Simulation summary

Mg14GaSb [Amm2] by DFT-r2SCAN -> volume-normalised absorption cross-section of a small spherical particle in water over 400–700 nm 6.3 μm²/μm³, volume-normalised absorption cross-section of a small spherical particle in water over 700–1350 nm 1.4 μm²/μm³
CoNiPt2 [P4/mmm] by DFT-r2SCAN -> volume-normalised absorption cross-section of a small spherical particle in water over 400–700 nm 12 μm²/μm³, volume-normalised absorption cross-section of a small spherical particle in water over 700–1350 nm 3.9 μm²/μm³
Y2Pd4Ga3Sn [P-4m2] by DFT-r2SCAN -> volume-normalised absorption cross-section of a small spherical particle in water over 400–700 nm 24 μm²/μm³, volume-normalised absorption cross-section of a small spherical particle in water over 700–1350 nm 5.0 μm²/μm³
CaPdPtAl5 [Imm2] by DFT-r2SCAN -> volume-normalised absorption cross-section of a small spherical particle in water over 400–700 nm 16 μm²/μm³, volume-normalised absorption cross-section of a small spherical particle in water over 700–1350 nm 4.9 μm²/μm³